Simulation summary

Si(NH2)3(OSi(OH)3) + H2O → Si(OH)(NH2)3 + Si(OH)4 (in water), undissociated species, c = 1 mol/L, pure H2O as implicit solvent only
functional: ωB97M-V/SMD//B3LYP-D4
remark: checked against only a few measurements
ΔG of reaction (25 °C): 6.0 kJ/mol
electronic energy change of the reaction: 28.8 kJ/mol

aqueous reaction NH2OH + H16OSi10 (SMILES O[Si]12[SiH2][SiH]3[SiH2][SiH]([SiH2][SiH]([SiH2]3)[SiH2]1)[SiH2]2) → H19NO2Si10 (SMILES NO[Si]1(O)[SiH2][SiH]2[SiH2][SiH]([SiH3])[SiH2][SiH]([SiH2]2)[SiH2]1), undissociated species, c = 1 mol/L, pure H2O as implicit solvent only
functional: r2SCAN-D4/SMD//B3LYP-D4
remark: checked against only a few measurements
ΔG of reaction (25 °C): -40.8 kJ/mol

the aqueous reaction H3PO4 + Ga(OH)2(OGaCl2(H2O))(H2O) → P(O)(OH)2(OGaCl2(H2O)) + Ga(OH)3(H2O), undissociated molecules at 1 mol/L in pure water, no explicit solvent
functional: DLPNO-CCSD(T)/CBS//B3LYP-D4 plus ωB97M-V/SMD solvation
remark: checked against only a few measurements
ΔG of reaction (25 °C): 7.8 kJ/mol

aqueous reaction HF + H16GeOSi9 (SMILES O[Si]12[SiH2][SiH]3[SiH2][SiH]([SiH2][SiH]([SiH2]3)[GeH2]1)[SiH2]2) → H17FGeOSi9 (SMILES O[Si]1(F)[SiH2][SiH]2[SiH2][SiH]([GeH3])[SiH2][SiH]([SiH2]2)[SiH2]1), undissociated species, c = 1 mol/L, pure H2O as implicit solvent only
functional: LC-ωPBE-D3(BJ)/SMD//B3LYP-D4
remark: checked against only a few measurements; the continuum hydrates HF too weakly
ΔG of reaction (25 °C): -64.8 kJ/mol

the aqueous reaction HOCl + GeH(GeH3)3 → HCl + GeH(GeH3)2(OGeH3), undissociated molecules at 1 mol/L in pure water, no explicit solvent
functional: r2SCAN-D4/SMD//B3LYP-D4
remark: checked against only a few measurements
ΔG of reaction (25 °C): -247.3 kJ/mol

the aqueous reaction SiF3(SiH(SiH3)2) + H2O2 → SiF3(OSiH(SiH3)2) + H2O, undissociated molecules at 1 mol/L in pure water, no explicit solvent
functional: ωB97M-V/SMD//B3LYP-D4
remark: checked against only a few measurements
ΔG of reaction (25 °C): -509.9 kJ/mol
electronic energy change of the reaction: -525.5 kJ/mol

Si(CH3)2(OSiH3)(CH2CH2CF3) + HF → SiF(CH3)2(CH2CH2CF3) + SiH3(OH) (in water), undissociated species, c = 1 mol/L, pure H2O as implicit solvent only
functional: PBE0-D3(BJ)/SMD//B3LYP-D4
remark: checked against only a few measurements; the continuum hydrates HF too weakly
ΔG of reaction (25 °C): -30.4 kJ/mol

the aqueous reaction SiHF3 + NH2OH → SiF3(ONH2) + H2, undissociated molecules at 1 mol/L in pure water, no explicit solvent
functional: ωB97M-V/C-PCM//B3LYP-D4
remark: checked against only a few measurements
ΔG of reaction (25 °C): -72.3 kJ/mol

the aqueous reaction HF + Cd(OH)(SeH)(H2O)2 → CdF(OH)(H2O)2 + SeH2, undissociated molecules at 1 mol/L in pure water, no explicit solvent
functional: ωB97M-V/SMD//B3LYP-D4
remark: checked against only a few measurements; the continuum hydrates HF too weakly
ΔG of reaction (25 °C): 41.1 kJ/mol
electronic energy change of the reaction: 51.9 kJ/mol

aqueous conversion of H2O2 + Si(OH)3(Ge(GeH3)3) into H2O + Si(OH)3(OGe(GeH3)3), undissociated species, c = 1 mol/L, pure H2O as implicit solvent only
functional: LC-ωPBE-D3(BJ)/SMD//B3LYP-D4
remark: checked against only a few measurements
ΔG of reaction (25 °C): -442.4 kJ/mol

the aqueous reaction SiF3(SiH3) + S(O)2(OH)(OOH) → SiF3(OSiH3) + H2SO4, undissociated molecules at 1 mol/L in pure water, no explicit solvent
functional: ωB97M-V/C-PCM//B3LYP-D4
remark: checked against only a few measurements
ΔG of reaction (25 °C): -557.9 kJ/mol

reaction HF + SiF3(Si(GeH3)2(SiH3)) → SiF4 + SiH(GeH3)2(SiH3) in aqueous solution, undissociated species, c = 1 mol/L, pure H2O as implicit solvent only
functional: ωB97M-V/SMD//B3LYP-D4
remark: checked against only a few measurements; the continuum hydrates HF too weakly
ΔG of reaction (25 °C): -115.7 kJ/mol
electronic energy change of the reaction: -102.6 kJ/mol

H2O2 + Si(OH)3(OBF2) → BF2(OOH) + Si(OH)4 (in water), undissociated species, c = 1 mol/L, pure H2O as implicit solvent only
functional: DLPNO-CCSD(T)/CBS//B3LYP-D4 plus ωB97M-V/SMD solvation
remark: checked against only a few measurements
ΔG of reaction (25 °C): 12.7 kJ/mol

reaction HF + Si(OH)3(Si(GeH3)2(SiH3)) → SiF(OH)3 + SiH(GeH3)2(SiH3) in aqueous solution, undissociated species, c = 1 mol/L, pure H2O as implicit solvent only
functional: PBE0-D3(BJ)/SMD//B3LYP-D4
remark: checked against only a few measurements; the continuum hydrates HF too weakly
ΔG of reaction (25 °C): -127.6 kJ/mol

H2O2 + Si(OH)2(NHSiH3)(CH2SiH3) → SiH3(NH2) + Si(OH)2(OOH)(CH2SiH3) (in water), undissociated species, c = 1 mol/L, pure H2O as implicit solvent only
functional: ωB97M-V/C-PCM//B3LYP-D4
remark: checked against only a few measurements
ΔG of reaction (25 °C): -20.3 kJ/mol

HCl + Cd(OH)(SH)(H2O)2 → H2S + CdCl(OH)(H2O)2 (in water), undissociated species, c = 1 mol/L, pure H2O as implicit solvent only
functional: ωB97M-V/C-PCM//B3LYP-D4
remark: checked against only a few measurements
ΔG of reaction (25 °C): -44.9 kJ/mol

S(O)2(OH)(OOH) + SiH(OH)2(SiH3) → H2SO4 + Si(OH)3(SiH3) (in water), undissociated species, c = 1 mol/L, pure H2O as implicit solvent only
functional: r2SCAN-D4/SMD//B3LYP-D4
remark: checked against only a few measurements
ΔG of reaction (25 °C): -462.1 kJ/mol

aqueous process that converts H2O2 + Sc(OH)2(OScF(OH)(H2O))(H2O) to ScF(OH)(OOH)(H2O) + Sc(OH)3(H2O), undissociated species, c = 1 mol/L, pure H2O as implicit solvent only
functional: r2SCAN-D4/SMD//B3LYP-D4
remark: checked against only a few measurements
ΔG of reaction (25 °C): 18.1 kJ/mol

reaction SiF3(NHCH3) + H3PO4 → CH3(NH2) + SiF3(OP(O)(OH)2) in water, undissociated species, c = 1 mol/L, pure H2O as implicit solvent only
functional: ωB97M-V/C-PCM//B3LYP-D4
remark: checked against only a few measurements
ΔG of reaction (25 °C): -13.7 kJ/mol

the aqueous reaction HF + Si(NH2)3(NHSi(OH)3) → Si(NH2)4 + SiF(OH)3, undissociated molecules at 1 mol/L in pure water, no explicit solvent
functional: LC-ωPBE-D3(BJ)/SMD//B3LYP-D4
remark: checked against only a few measurements; the continuum hydrates HF too weakly
ΔG of reaction (25 °C): -59.3 kJ/mol

CH3C(O)OOH + GeF2(OH)(SiH3) → CH3COOH + GeF2(OH)(OSiH3) (in water), undissociated species, c = 1 mol/L, pure H2O as implicit solvent only
functional: PBE0-D3(BJ)/SMD//B3LYP-D4
remark: checked against only a few measurements
ΔG of reaction (25 °C): -398.9 kJ/mol

reaction HF + Si(OH)3(Ge(SiH3)3) → SiF(OH)3 + GeH(SiH3)3 in aqueous solution, undissociated species, c = 1 mol/L, pure H2O as implicit solvent only
functional: DLPNO-CCSD(T)/CBS//B3LYP-D4 plus ωB97M-V/SMD solvation
remark: checked against only a few measurements; the continuum hydrates HF too weakly
ΔG of reaction (25 °C): -132.8 kJ/mol